r2SCAN gives Nb5Pt (space group Cmmm, #65) a V/N of 17.4 Å³ per atom.
HSE06 predicts that Na2TlBiI4Br2 (space group P1, #1) has a calculated bandgap of 3.09 eV.
rSCAN predicts that ZnAlPSe (space group R3m) (+1.6% biaxial strain in the (0001) plane) has a calculated minimum direct band gap of 2.450 eV.
RPA@PBEsol predicts that Mn2CoPt (space group P4/mmm, #123) (remark: doubtful: it includes the strain energy of another functional's geometry) has a Co3Pt–Mn3Pt mixing energy (Pm-3m endmembers as reference) of 33.02 meV per atom.
optPBE-vdW predicts that Sc2SiGeTe6 (space group R3, #146) has a calculated bandgap of 0.58 eV.
SevenNet-0 (machine-learned potential) gives YPtP2 (space group I-4m2, #119) a lowest zone-center optical phonon frequency (negative if imaginary) of 65.48 cm^-1.
PBEsol gives Ni5Pb (space group R32, #155) (with the lattice vectors of Pd5Pb) (remark: without LO-TO splitting) a maximum zone-center phonon frequency (no LO-TO splitting) of 150 cm^-1.
r2SCAN predicts that AgHgBiF6 (space group P3, #143) has a V/N of 13.6 Å³ per atom.
HSE06 predicts that In6AlAs6P (space group R3m) has a calculated bandgap of 0.67 eV.
r2SCAN+rVV10 gives AuTlI4 (space group C2/m) a V/N of 39.2 Å³ per atom.
In the lab, LaAlO3 (R-3c) shows a formation enthalpy of -3588 kJ/mol for La2Al2O6 (298 K). r2SCAN+D4 predicts that rhombohedral LaAlO3 (space group R-3c) has a ΔHf of -3.68 eV per atom.
r2SCAN-L gives Ge5Si (space group P3m1) (+1.6% uniaxial strain along [0001]) a calculated minimum direct band gap of 0.333 eV.
HSE06 predicts that NbRu2 (space group Fd-3m, #227) has a ΔHf of -0.05 eV per atom.
r2SCAN+SOC gives LiMgRhH6 (space group F-43m, #216) a me* of 0.49 m0.
PBEsol predicts that stannite Cu2HgSnS4 (under uniaxial strain of -2% in the [110] direction) (remark: without LO-TO splitting) has a maximum zone-center phonon frequency (no LO-TO splitting) of 340 cm^-1.
PBEsol+D3(BJ) gives GaAl3PSb3 (space group Cm, #8) a hole effective mass (harmonic mean over directions) of 0.158 m0.
LDA gives Sc2InAlN4 (space group R-3m) a V/N of 10.5 Å³ per atom.
r2SCAN predicts that PtF3 (space group R-3c, #167) has a density of states N(E) averaged over approximately EF ± 0.2 eV of 0.593 states/eV per atom.
PET-OMAD-S (machine-learned potential) gives ordered InAs0.75Sb0.25 (space group R3m, #160) (remark: without LO-TO splitting) a maximum zone-center phonon frequency (no LO-TO splitting) of 212 cm^-1.
r2SCAN gives Cu3Au-type TiIr3 an electron-phonon mass enhancement parameter λ of 0.435 and a mean free path le of conduction electrons at room temperature of 7.539 nm.
PBE0 gives Na2Ba2BiSb (space group P-4m2, #115) a calculated bandgap of 2.11 eV.
r2SCAN gives CsPbBr3 (space group R-3c, #167) (ε_biax = +3% in the (0001) plane, all other strains zero) a calculated minimum direct band gap of 2.373 eV.
r2SCAN predicts that SnZnO2 (space group I41/amd, #141) has a V/N of 13.4 Å³ per atom.
PET-OMAD-S (machine-learned potential) predicts that AuCuSc2O4 (space group P-6m2, #187) (at a pressure of 4 GPa) has a lowest zone-center optical phonon frequency (negative if imaginary) of 32.71 cm^-1.